{"compound": "a free-standing (112) film of 6 cation layers cut from tetragonal (P42/nmc) ZrO2", "system": "indexed on a 3.6 × 3.6 × 5.2 Å cell, bare, held to its symmetry", "method": "LDA on r2SCAN+rVV10 geometries", "remark": "not checked against measurements; keeps its phase only while its symmetry is held", "surface energy γ (mean of both faces) [J/m^2]": 1.77, "relative energy with the bulk monoclinic (P21/c) phase set to zero [meV per cation]": 736.7, "magnitude of the vacuum-level offset between the two faces [eV]": 0.00}
{"compound": "unsupported 4-cation-layer (010) slab cleaved from ferroelectric o-HfO2 (Pca21)", "system": "polar axis c, with 2 H2O taken up on each face per 26 Å² cell", "method": "r2SCAN on r2SCAN+rVV10 geometries", "remark": "the same calculation in r2SCAN+rVV10 missed its lab check", "surface energy γ (mean of both faces, relative to the crystal and free H2O at 0 K) [J/m^2]": -0.18, "reaction energy per H2O taken up by the bare film (negative if exothermic) [eV]": -1.849}